DFT results

hydroxylated monoclinic HfO2(-111), with 2.3 terminal OH and 2.3 bridging OH per nm², surface O atom (bonded to 2 H and Hf; donating an H bond to O; 0.2 Å above the adsorbate-free surface's top heavy atom) beside intact adsorbed Cr(CO)6, coverage 0.76 per nm² by HSE06 ΔSCF on r2SCAN+rVV10 geometries (remark: its lab check passed, but had no case like this; a bond of the surface opens) → O 1s core ionization energy (relative to the vacuum level of the surface with no adsorbate, calibrated using one experimental peak) 539.55 eV, ΔBE(O 1s) vs. the substrate peak 4.35 eV
reactant complex of the gas-phase abstraction W((CH3)3CN)2(N(CH3)2)2 + CH3 → W(CH3C(CH2)(CH3)N)((CH3)3CN)(N(CH3)2)2 + CH4, multiplicity = 2 by ωB97X-D3(BJ) → C–H distance (bond broken in the reaction) 1.10 angstrom, Mayer bond order (MBO) of the C–H bond cleaved during the reaction 0.95, r_C–H (bond formed during the reaction) 2.87 angstrom, Mayer bond order of the C–H bond formed in the reaction 0.02